Formula; Case; Method; Remark; Result
α-cristobalite SiO₂(101) with 4.9 NH₂ per nm²; "etch step (*O)2SiF2 + H2O(g) → (*O)SiF2(OH) + *OH (H2O breaking the Si-O back bond; once the site has reacted with 1 HF), 1.63 nm² supercell"; HSE06-D3(BJ)//r2SCAN+rVV10; "r2SCAN+rVV10 missed its lab check on barriers; the surface is metastable, as it has a lower form"; "E_act (adsorbed reactants → TS) 1.37 eV; ETS (relative to separated reactants) 0.93 eV; reverse activation energy 0.79 eV"
HF₂⁻ attack on a TaO(OH)₂-OTaO(OH)₂ cluster representing Ta₂O₅ with Ta–O bond rupture in aqueous medium; no further explicit waters, etchant at 1 mol/L, a path on which the metal first binds the new group; B3LYP-D4/C-PCM; "this method missed its lab check; rough, as its top isn't a saddle; the metal has fewer neighbors than in many solids, so may react far more easily than its film; the metal may hold too few waters; with so few waters the barrier may be far off; ωB97M-V's barriers on metals are below measured ones; forms with a further bridge, which can be much lower, were left out"; G(top) − G(bottom) at 25 °C for the two points that set the ωB97M-V barrier 45.7 kJ mol⁻¹